Computed values

La2RhCo3As4 (space group P-4m2), Sc substituting for La, 25% Sc
functional: PBEsol+DMFT
max. long-lived d moment (PM state): 0.570 Bohr magnetons
maximum equal-time d-shell moment: 1.512 Bohr magnetons

HfTi2Ga2(100) surface (space group P4/mbm), 7.2 Å film
functional: PBEsol+DMFT
max. long-lived d moment (PM state): 0.375 Bohr magnetons
maximum equal-time d-shell moment: 1.710 Bohr magnetons
mass enhancement m*/m: 1.183